Calculated properties

compound; symmetry; theory; volume [Å³/atom]
Ta2Si; No. 140; rev-vdW-DF2; 16